First-principles data

DFT (r2SCAN) gives UGeSe (I4/mmm) an electronic density of states near the Fermi level (within about 0.2 eV) of 0.920 states/eV per atom, a spin polarization ratio near the Fermi energy of 77.72 % and a largest atomic spin magnetic moment of 2.160 μB. Experimentally, it has an ordered moment of 0.3 μB (UGeTe type, for U).
hybrid DFT (HSE06) gives AlAg₃S₄ (I4̄2m) (remark: doubtful: the average over energy may be far from the value at the Fermi level itself, and can even change the other way) an electronic density of states near the Fermi level (within about 0.2 eV) of 0.612 states/eV per atom.